DFT results

With HSE, we obtain for the point defect In_Zr in monoclinic zirconia (spin magnetic moments of 2 and 1 μB in charge states +1 and 0, respectively) (remark: the same atoms are lower as another defect; such values missed their lab check) a ħω_eff, charge state q = +1, along the +1/0 configuration coordinate of 32 meV, a reorganisation energy λ for q = 0, starting at the q = +1 equilibrium geometry of 1.19 eV, a HR factor, q = 0, starting at the q = +1 geometry of 29, a ħω_eff, charge state q = 0, along the +1/0 configuration coordinate of 35 meV and a PL band width W(0 K) for electron capture by the +1 state of 0.53 eV. With RPBE//rev-vdW-DF2, we obtain for the reaction cyclo[C(CF3)CHC(CF3)OSiHO]* → SiHOC(CF3)(CHC(CF3)(O))* on Ir(211) (remark: not checked against measurements) an energy change of the surface reaction, each species adsorbed on its own of 0.69 eV. With r2SCAN on r2SCAN+rVV10 geometries, we obtain for a surface Ge atom (bonded to 3 Ge, and to Al of the adsorbate; 0.3 Å below the adsorbate-free surface's top heavy atom) beside reacted AlMe3 (split into C2H6Al (on Ge) and CH3 (on Ge)) on clean (100) surface of germanium with p(2×2) ordering of buckled dimers (surface coverage 0.78 nm⁻²) (remark: other products may be lower) a Ge Bader charge (ground state) of -0.55 e and a q_Bader(Ge) with the core hole (hole charge included) of -0.76 e. With RPBE//rev-vdW-DF2, we obtain for Cl transfer from adsorbed Al(acac)Cl to the Al/Co-terminated CoAl(110) surface to leave adsorbed Al(acac) (acac: acetylacetonate) (remark: this method puts whole depositions too far uphill; the program warned about an electronic state) an energy change of the surface reaction, each species adsorbed on its own of -0.71 eV. Calculations on an O atom (bonded to 2 Si at 1.61 to 1.63 Å with an angle of 166°; 1.6 Å from the defect's centre; 0.4 Å into the amorphous SiO2 from the interface) at a Si dangling bond (backed by two Si and one O) (charge 0; spin moment 1 μB; 0.8 Å into the Si0.75Ge0.25 from the interface) in a stack of SiO2 on Si0.75Ge0.25(001) strained to Si with HSE06 ΔSCF (remark: atoms' shifts narrowly missed their lab check; one small model of the interface; the alloy is an ordered stand-in; the mean of any spin-split line) yield an O 1s chemical shift from the average binding energy in the bulk-like region of the amorphous SiO₂ in the absence of the defect of -1.06 eV. Calculations on Cu₄TlSe₃ (P4/mmm) (r2SCAN-relaxed structure) with r2SCAN+SOC + Boltzmann transport with a constant mean free path (remark: not checked against measurements) yield a [ρ(B) − ρ(0)]/ρ(0) (orbital, B ⊥ J, mean of three axes, Bλ = 100 T nm) of 1.4 %, a [ρ(B) − ρ(0)]/ρ(0) (orbital, B ⊥ J, mean of three axes, Bλ = 1000 T nm) of 57 %, a longitudinal orbital MR (three-axis average, field × mean free path = 100 T nm) of 0.73 % and a longitudinal orbital MR (three-axis average, field × mean free path = 1000 T nm) of 26 %. With PBEsol ΔSCF on r2SCAN geometries, we obtain for the point defect Sn_Hf in hafnon (hafnium silicate) (charge -2, atom: Si with 4 O at 1.60 to 1.64 Å, 3.0 Å from the defect) (remark: such values missed their lab check; the frozen core may make Si's shifts 10 to 20% too large) a Si 2p core-level shift relative to the perfect crystal of -0.85 eV. With RPBE//rev-vdW-DF2, we obtain for SiC adsorbed on the Co/Si-terminated CoSi(100) surface (remark: the same calculation in rev-vdW-DF2 missed its lab check) a formation energy (gas-phase references: CH₄, SiH₄, H₂) of 2.34 eV. Calculations on the aqueous equilibrium [AuCl(H2O)] ⇌ [AuCl(OH)]⁻ + H⁺ with ωB97M-V/SMD//B3LYP-D4 with 12 explicit outer waters (remark: this method missed its lab check; the method's mean absolute error on like measurements is 1.6 log units) yield an acid dissociation constant (pKa) at 25 °C of 7.0 and a standard reaction free energy ΔG° at 25 °C of 39.8 kJ mol⁻¹. With r²SCAN, we obtain for an O atom (bonded to 3 In; 2.66 Å from the defect) at an O vacancy (charge 0; the missing O was bonded to 1 In, 1 Ga and 1 Zn; nearest metals Ga at 1.5 Å, In at 1.7 Å, Zn at 2.3 Å, In at 3.2 Å and Zn at 3.4 Å) in amorphous In-Ga-Zn oxide (In:Ga:Zn = 4:2:3) (remark: not checked against measurements; a learned potential made the glass; with the core hole its sign may differ) a ΔE_B(O 1s, initial state) with respect to the pristine-film O average of 0.19 eV and an O 1s binding energy shift without final-state effects, relative to the same atom in the absence of the defect of 0.24 eV. With HSE06 on r2SCAN geometries, we obtain for a Ga atom (bonded to 4 O; 3.09 Å from the defect) at an O vacancy holding two H (charge +2; as one H on metal and a hydroxyl; the missing O was bonded to 2 Ga and 2 Zn; nearest metals Ga at 1.8 Å, Zn at 2.6 Å, Zn at 2.9 Å, Ga at 3.0 Å and Zn at 3.1 Å) in amorphous Ga-Zn oxide (Ga:Zn = 1:1) (remark: such values missed their lab check; a learned potential made the glass) a ⁷¹Ga QCC (C_Q) of -14.0 MHz. With r²SCAN, we obtain for the point defect As_In in zinc-blende indium phosphide (F4̄3m) (charge-state-specific ground-state geometry) a (2+/+) defect level above the top of the valence band of 0.31 eV, a pressure coefficient of the (+2/+1) transition level relative to the valence band maximum of 11 meV/GPa and a pressure coefficient of the depth of the (+2/+1) charge transition level below the conduction band edge of 74 meV/GPa. With DD-RSH-CAM, we obtain for the point defect Mg_Mo in 2H-molybdenum disulfide (P6₃/mmc) a (0/-) defect level above the top of the valence band of 0.23 eV and a (0/-) defect level below the bottom of the conduction band of 1.24 eV. With r²SCAN, we obtain for Si on Ga's site with added H near the interface of amorphous HfO2 on amorphous InGaZnO4 (2.8 Å into the amorphous InGaZnO4 from interface 1) (remark: one site in one model; shallow levels aren't counted; includes a wider rearrangement of the stack) a most stable charge state over the full E_F range of the a-InGaZnO₄ bandgap of 2 e. Calculations on the aqueous cleavage of the Si-O bond of SiF3-OSi(OH)3 (a cluster model of SiO2) by water (helped by H2PO4⁻) (3 further explicit waters, etchant at 1 mol/L, associative path) with PBE0-D3(BJ)/SMD//B3LYP-D4 (remark: this method missed its lab check; the change with temperature is unreliable; a lower path may exist) yield a log10 of the pseudo-first-order Eyring rate constant per bond in s⁻¹ at 80 °C and 1 mol/L etchant of 5.7 and a log10 of the pseudo-first-order Eyring rate constant per bond in s⁻¹ at 160 °C and 1 mol/L etchant of 7.0. With RPBE//rev-vdW-DF2, we obtain for the reaction HMe-amd* → Me-amd* + H* on Si-terminated IrSi(011) (axes b < a < c) (HMe-amd: N,N'-dimethylacetamidine, Me-amd: N,N'-dimethylacetamidinate) an intrinsic activation energy of the surface step, from the adsorbed reactant of 0.84 eV and an E_TS − E(gas-phase reactant) of -0.32 eV.